| Crystal | Space group | Functional | Formation energy [eV per atom] |
|---|---|---|---|
| Au7IIn8Se16 | Pmm2, #25 | HSEsol | -0.41 |
| AgCdBr3 | R-3 | DFT-HSE06 | -0.80 |
| Ca8MnNbO39Ta10Tl4 | P1, #1 | r2SCAN+U | -3.05 |
| CsTa4Ru7Ge2As4 | I-4m2 | r2SCAN+rVV10 | -0.37 |
| TlY2CuO4 (thallium yttrium copper oxide) | P-3m1, #164 | HSEsol | -2.51 |
| Pb2HfO4 (lead hafnium oxide) | R-3m, #166 | r2SCAN+U | -2.27 |
| C8N8Ni2W | I4/mcm, #140 | DFT-r2SCAN | 0.34 |
| Sr3WN4 (strontium tungsten nitride) | Pmn21, #31 | r2SCANh | -1.11 |
| PdAgAu | Imm2 | DFT-r2SCAN | -0.11 |
| Tl4WO5 (thallium tungsten oxide) | I4, #79 | DFT-r2SCAN | -1.44 |
| Na3VSe4 (sodium vanadium selenide) | I-42d, #122 | r2SCAN+rVV10 | -1.09 |
| CaPd3AlSi | P-6m2 | DFT-r2SCAN | -0.82 |